Calculated properties

Formula; Space group; System; measured; Theory; Remark; Surface energy γ [J m-2]
LaCuNCl; R3m; (11-20) surface, 8.0 Å film; -; PBE; -; 0.51
W; Im-3m; (111) surface, 14.6 Å film; W (bcc, Im-3m): mean surface energy = 2.8 J/m²; LDA (VWN); doubtful: it includes the strain energy of another functional's geometry; 3.91
Ni2GeSi; Pmc21; (010) facet, 11.3 Å thick film; -; revPBE; doubtful: it includes the strain energy of another functional's geometry; 1.86
orthorhombic nickel germanide; -; (010) facet, 3.5 Å thick film; -; PBE; -; 1.17
Ta2TiC3; Immm; (001) facet, 4.7 Å thick film; -; PET-MAD-S 1.6 (machine-learned potential); -; 4.18
GeSiO4; I41md; (110) surface, 8.7 Å film; -; optB88-vdW; doubtful: it includes the strain energy of another functional's geometry; 1.23
magnesium metagermanate; C2/m; (001) facet, 5.7 Å thick film; -; rigid-ion Morse (force field); -; 1.10
HfO2; P42/nmc; (100) surface, 5.4 Å film; -; revPBE; doubtful: it includes the strain energy of another functional's geometry; 1.63
alpha-titanium; P63/mmc; (0001) facet, 11.6 Å thick film; Ti (P63/mmc): mean surface energy = 1.7 J/m²; MEAM (force field); -; 2.14
Ti2NbN3; Immm; (001) facet, 13.6 Å thick film; -; PBE; doubtful: it includes the strain energy of another functional's geometry; 2.50
Pd2AgSn2; P3m1; (11-20) facet, 6.7 Å thick film; -; r2SCAN; doubtful: it includes the strain energy of another functional's geometry; 0.89
hcp hafnium; P63/mmc; (11-20) facet, 6.4 Å thick film; -; optB88-vdW; doubtful: it includes the strain energy of another functional's geometry; 2.10